DFT results

Si0.5Ge0.5(100)-(2×1), with one F on each dimer atom, etch step F(g) → F (on the site's own Si), with the surface's Ge-Si (the named bond) parted (the first reaction of F• near the Si-Ge dimer bond of (*Ge)2(*GeF)SiF), at a site where one Si atom starts bonded to F at 1.59, Ge at 2.38, Ge at 2.39, Ge at 2.46 Å, 1.22 nm² cell by RPBE//r2SCAN+rVV10 (remark: r2SCAN+rVV10 missed its lab check on barriers; a barrierless path may exist; a lower path may exist; another bond may react more easily; its electronic state is in doubt; one random arrangement of the alloy; semilocal DFT tends to lower or remove radicals' barriers; the etchant has already bound at the start; the saddle may be that of another motion) -> forward activation energy, relative to the initial state (IS) 0.27 eV, energy of the transition state relative to the isolated reactants -2.43 eV